{"formula": "InAlN2", "sg": "P3m1", "xc": "PBEsol", "elastic stiffness constant C33 [GPa]": 332.7, "elastic stiffness constant C44 [GPa]": 62.08, "Poisson's ratio (Hill)": 0.297, "empirically estimated Vickers hardness [GPa]": 11.44, "aggregate compressional wave velocity VP [km/s]": 6.938, "shear sound speed (polycrystalline) [km/s]": 3.725}
{"formula": "2H delafossite CuAlO2", "xc": "PBEsol", "elastic stiffness constant C33 [GPa]": 587.2, "elastic stiffness constant C44 [GPa]": 38.86, "Poisson's ratio (Hill)": 0.304, "aggregate compressional wave velocity VP [km/s]": 7.577, "shear sound speed (polycrystalline) [km/s]": 4.023, "elastic Debye temperature θD [K]": 623.2}
{"formula": "NiAs-type NiTe", "sg": "P63/mmc", "xc": "PBE", "elastic stiffness constant C33 [GPa]": 144.9, "elastic stiffness constant C44 [GPa]": 33.05, "Poisson's ratio (Hill)": 0.338, "aggregate compressional wave velocity VP [km/s]": 4.289, "shear sound speed (polycrystalline) [km/s]": 2.124, "elastic Debye temperature θD [K]": 266.0}
{"formula": "T2-MgAl2C2", "xc": "PBEsol", "elastic stiffness constant C33 [GPa]": 228.2, "elastic stiffness constant C44 [GPa]": 89.23, "Poisson's ratio (Hill)": 0.221, "aggregate compressional wave velocity VP [km/s]": 9.422, "shear sound speed (polycrystalline) [km/s]": 5.639, "elastic Debye temperature θD [K]": 825.8}